First-principles data

Pd8Zn2Bi [C2/m] by DFT-r2SCAN => interband ε2 (3 eV) 11, interband ε2 (5 eV) 6.0